Simulation summary

Compound  Space group  Method  Mean atomic volume [A^3/atom]
Br1 Ga1 Se1  #62  r2SCAN+rVV10  27.3